Calculated properties

crystal  case  theory  remark  quadrupole coupling C_Q of ¹⁷O [MHz]
InGaZnO₄ in the amorphous state  O atom (bonded to 2 Ga and 1 Zn; 2.73 Å from the defect) at an O vacancy holding one H (charge -1; as H on metal; the missing O was bonded to 1 In, 1 Ga and 1 Zn; nearest metals In at 1.5 Å, Ga at 1.6 Å, Ga at 2.6 Å, Ga at 3.5 Å and Ga at 3.6 Å)  LAK on r2SCAN geometries  such values missed their lab check; a learned potential made the glass; the structure isn't a minimum in HSE06; metals trap two of the electrons, and in HSE06 such forms are almost never as stable as charge +1  3.80